Calculated properties

| Compound | Space group | Case | Theory | Calculated band gap [eV] |
|---|---|---|---|---|
| CuGaMoO5 | Pbcn | - | r²SCAN | 1.22 |
| NaAg2Cu2Fe5Se10 | I-4 | - | HSE06 | 1.56 |
| SrCoRh | P4/nmm | - | r²SCAN | 0.00 |
| Ca2CrMn2P2O2 | I4/mmm | - | HSE06 | 0.54 |
| CaBiFeB2O7 | Cmm2 | - | HSE06 | 3.60 |
| FeGa2S5 | Pmn21 | - | r²SCAN+rVV10 | 0.42 |
| MgNi4S5 | Amm2 | no spin | r²SCAN+rVV10 | 0.00 |
| BaCaS2 | Fd-3m | - | r²SCAN | 2.38 |